First-principles data

Task: estimate the DFT (r2SCAN) result for the (101) face of orthorhombic Sr2Cu3Sn5 (Ibam).
Answer: surface energy 0.6 J/m^2

Q: What does DFT (r2SCAN) give for tetragonal Mo2CrB2 (P4/mbm)?
A: The largest local moment is 1.26 μB, the magnetisation μ0M is 0.00 T, the magnitude of the spin polarization at the Fermi level is 0.00 % and the E(lowest non-FM order) − E(FM) is -24 meV per magnetic atom.

Task: estimate the DFT (r2SCAN) result for Hf3GeC2 (P63/mmc).
Answer: volume 15 A^3/atom

Task: estimate the r2SCANh result for monoclinic Zn11SnW12O48 (C2).
Answer: volume 11 A^3/atom

Task: estimate the r2SCAN+rVV10 result for tetragonal Ag2BeSnTe4 (I-42m).
Answer: ρ_calc 5.95 g cm⁻³, signed distance to the hull of all other phases (positive above) 59 meV per atom, atomisation energy per atom 3.14 eV atom⁻¹ and density of states at the Fermi level 0.06 per eV per atom

Q: What does DFT (r2SCAN) give for hexagonal Sr3BiN (P63/mmc)?
A: The volume is 30 A^3/atom.

Task: estimate the DFT (r2SCAN) result for the (102) face of orthorhombic HfMoSi (Pnma).
Answer: surface energy 2.7 J/m^2

Task: estimate the DFT (r2SCAN) result for the (10-1) surface of NaV3O8 (P21/m) (remark: may be polar).
Answer: surface energy 0.9 J/m^2

Q: What does DFT (r2SCAN) give for the (001) face of monoclinic AgBiO2 (P21/m)?
A: The IP is 5.0 eV.

Task: estimate the DFT (r2SCAN) result for the (01-12) surface of La2O (R-3m).
Answer: WF 3.1 eV

Q: What does DFT (r2SCAN) give for ZrCl (R-3m) (no spin)?
A: The ΔEf is -1.5 eV atom⁻¹.
In experiments on ZrCl (R-3m), the formation enthalpy is -63 kcal/mol (single crystal, 298.15 K).

Q: What does r2SCAN+rVV10 give for tetragonal CuZn2AlSe4 (I-42m)?
A: The ρ_calc is 5.09 g cm⁻³, the signed distance to the hull of all other phases (positive above) is -1 meV per atom and the atomisation energy per atom is 3.53 eV atom⁻¹.